First-principles data

1. CoCuC8N12 (Cmmm, orthorhombic): LDA+U (remark: not the ground state; doubtful: it includes the strain energy of another functional's geometry) ΔH_mix relative to CuC4N6 (P42/mnm) and CoC4N6 (P42/mnm) 18.62 meV per atom